1. Pt diffusion along the Σ5 (210)[001] symmetric tilt grain boundary in fcc Rh: DFT-PBEsol (remark: the same calculation in r2SCAN missed its lab check) migration barrier of the pair of substitutional Pt and a vacancy on Rh sites (along [001]) 1.31 eV, migration barrier of the pair of substitutional Pt and a vacancy on Rh sites (along [1-20]) 1.55 eV, migration barrier of the Pt interstitial or interstitialcy (along [001]) 1.38 eV, migration barrier of the Pt interstitial or interstitialcy (along [1-20]) 1.69 eV